First-principles data

| crystal | symmetry | theory | result |
|---|---|---|---|
| TiNb2N3 | P-3m1, #164 | GGA-PBEsol | atomic volume 10 Å³ per atom |
| InGa3Al2N6 | P3m1, #156 | GGA-PBE | harmonic average of the effective mass of holes over crystal directions 0.621 m_0 |